Simulation summary

[LDA] Ga4MgRh2 (P42/mnm, no. 136), neutral antisite Mg on the Rh sublattice, 28-atom cell, from the pure elements (remark: doubtful: it includes the strain energy of another functional's geometry): E_form = 1.6 eV
[r²SCAN] AlSr3Zn3 (P-1, no. 2), neutral vacancy on the Zn sublattice (next to 2 Zn), 28-atom cell, from the pure elements: E_form = 0.7 eV
[PBEsol] AgHfS4Y (Imma, no. 74), neutral antisite Ag on the Y sublattice, 28-atom cell, from the pure elements: E_form = 6.4 eV
[PET-OMAD-S (machine-learned potential)] S6Sc5Y (C2/m, no. 12), neutral vacancy on the Sc sublattice (site 1 of 3), 36-atom cell, from the pure elements: E_form = 1.7 eV
[BEEF-vdW] Sb8Se3 (C2/m, no. 12), neutral vacancy on the Sb sublattice (site 1 of 4), 44-atom cell, Se-rich (remark: doubtful: it includes the strain energy of another functional's geometry): E_form = 0.8 eV
[PET-OMat-S+D3(BJ) (machine-learned potential)] HgSe2Te (C2/m, no. 12), neutral antisite Hg on the Te sublattice, 36-atom cell, from the pure elements: E_form = 0.1 eV
[HSE06] Au5SbSi (P4/mmm, no. 123), neutral N interstitial defect, 28-atom cell, from the pure elements (remark: doubtful: it includes the strain energy of another functional's geometry): E_form = 3.0 eV
[HSE06] AgAu6Sr2Zn (C2/m, no. 12), neutral vacancy on the Sr sublattice, 30-atom cell, from the pure elements (remark: doubtful: it includes the strain energy of another functional's geometry): E_form = 3.1 eV
[PET-MAD-S 1.6 (machine-learned potential)] Al5As2InP4 (Pm, no. 6), neutral vacancy on the P sublattice (site 2 of 4), 24-atom cell, from the pure elements: E_form = 4.3 eV
[r²SCAN] Zr6CoSn2 (P-62m), neutral Co-on-Sn antisite, 27-atom cell, from the pure elements: E_form = 2.2 eV
[LDA] CaLaCuSSe2 (Cmcm), neutral S vacancy, 36-atom cell, from the pure elements (remark: doubtful: it includes the strain energy of another functional's geometry): E_form = 4.6 eV
[PBEsol] Cl6NaTi2 (P-31m, no. 162), neutral antisite Na on the Ti sublattice, 27-atom cell, from the pure elements (remark: doubtful: it relaxed to a cell whose proportions differ from the given one's by over 8%): E_form = -0.3 eV
[r²SCAN] SnIn2GeP4 (Fmm2), neutral P vacancy (site 1 of 2), 32-atom cell, from the pure elements (remark: doubtful): E_form = 0.4 eV
[r²SCAN] ordered Mg0.75Hg0.25S (Cmmm, no. 65), neutral vacancy on the S sublattice (next to 1 Hg and 5 Mg), 32-atom cell, from the pure elements: E_form = 1.7 eV
[PBEsol] GePtTe (Pca21, no. 29), neutral antisite Pt on the Ge sublattice, 24-atom cell, from the pure elements: E_form = 2.3 eV
[LDA] Ag4GeSb3Te8 (R-3m, no. 166), neutral vacancy on the Ag sublattice (site 1 of 2), 32-atom cell, from the pure elements: E_form = 0.1 eV
[r2SCAN-L] Ba3Ga5 (P63/mmc, no. 194), neutral vacancy on the Ba sublattice (18-fold site), 32-atom cell, Ga-rich (remark: doubtful: it includes the strain energy of another functional's geometry): E_form = -0.2 eV
[PBEsol] LaCoGa6 (P4/mmm), neutral Ga-on-La antisite, 32-atom cell, from the pure elements (remark: doubtful: the cell's symmetry or starting geometry may have kept it from a lower structure): E_form = 3.8 eV
[HSE06] Fe4HfPd (F-43m, no. 216), neutral vacancy on the Fe sublattice, 24-atom cell, from the pure elements (remark: doubtful: it includes the strain energy of another functional's geometry): E_form = 1.3 eV
[WC] LiFeSiO4 (Pc), neutral O vacancy (site 3 of 4), 28-atom cell, from the pure elements (remark: doubtful: it includes the strain energy of another functional's geometry): E_form = 5.3 eV
[r2SCAN+SOC] LaSiZn (I-4m2, no. 119), neutral La interstitial, 30-atom cell, from the pure elements (remark: doubtful: it includes the strain energy of another functional's geometry): E_form = 3.1 eV
[HSE06] glaserite-type Rb1.5Na0.5RuO4, neutral Rb interstitial, 28-atom cell, from the pure elements (remark: doubtful: it includes the strain energy of another functional's geometry): E_form = 2.4 eV
[PBEsol] ordered Mg0.2Cd0.4Hg0.4S (Imm2, no. 44), neutral vacancy on the Cd sublattice (site 2 of 2), 30-atom cell, from the pure elements (remark: doubtful): E_form = 3.9 eV
[SOGGA] CuTi3 (Pm-3n, no. 223), neutral antisite Ti on the Cu sublattice, 32-atom cell, Ti-rich (remark: doubtful: it includes the strain energy of another functional's geometry): E_form = 0.8 eV